First-principles data

orthorhombic ordered In<sub>0.5</sub>Al<sub>0.5</sub>Bi (Amm2) by RPBE -> bulk modulus 36 GPa
ZrNbSi2 (Pmmm) by PET-OMat-S (machine-learned potential) -> bulk modulus 137 GPa